Simulation summary

Calculations on Mg3 Pt1 in P6$_{3}$cm (structure optimized with r2SCAN) with PBEsol yield a mean Fermi velocity of 6.63 ×10⁵ m/s.